Simulation summary

Task: estimate the DFT (PBE) result for CoAsP [Pbca].
Answer: unit-cell edge length a 5.713 Å, unit cell dimension b 5.735 Å and length of lattice vector c 10.45 Å

Task: estimate the DFT (PBE) result for IrAgRuAl$_9$ intermetallic [P4mm].
Answer: density of states N(E) averaged over approximately E$_F$ ± 0.4 eV 0.410 states/eV per atom

Task: estimate the EAM (force field) result for Fe2Co3Ag3 [P4mm] (remark: without LO-TO splitting).
Answer: top zone-centre optical mode 264 cm^-1

Task: estimate the DFT (PBEsol) result for IrPtCo2Cu2 [P3m1].
Answer: atomic volume 12 Å³/atom